Simulation summary

MS2 run on rhombohedral Y3Pt4 (space group #148), helium interstitial defect (remark: in a cell of 14 atoms) finished: He–host binding energy for a single guest atom = -2.10 eV, relaxation volume Ω_rel of an interstitial helium atom = 7.3 Å^3
r2SCAN run on monoclinic ScHf6TiN10 (space group #8), helium interstitial defect finished: He–host binding energy for a single guest atom = -2.05 eV, relaxation volume Ω_rel of an interstitial helium atom = 7.0 Å^3, ΔM_tot of the cell on adding one He atom = 0.00 Bohr magnetons
r2SCAN run on HfP2 (space group Pnma), interstitial He finished: He–host binding energy for a single guest atom = -2.95 eV, relaxation volume Ω_rel of an interstitial helium atom = 6.4 Å^3, ΔM_tot of the cell on adding one He atom = 0.00 Bohr magnetons
r2SCAN run on tetragonal Sc4TiN4 (space group #87), helium interstitial defect finished: He–host binding energy for a single guest atom = -2.60 eV, relaxation volume Ω_rel of an interstitial helium atom = 4.1 Å^3, ΔM_tot of the cell on adding one He atom = 0.30 Bohr magnetons